DFT results

With r2SCAN meta-GGA, we obtain for dititanium carbide (Ti2C) (P-3m1) a reflectivity for light of wavelength 450 nm of 42 %, a reflectivity for light of wavelength 550 nm of 37 %, a reflectivity for light of wavelength 633 nm of 37 % and a reflectivity for light of wavelength 650 nm of 39 %.

With r2SCAN meta-GGA, we obtain for Sn2RuCa (Cmcm) a reflectivity for light of wavelength 450 nm of 43 %, a reflectivity for light of wavelength 550 nm of 42 %, a reflectivity for light of wavelength 633 nm of 45 % and a reflectivity for light of wavelength 650 nm of 45 %.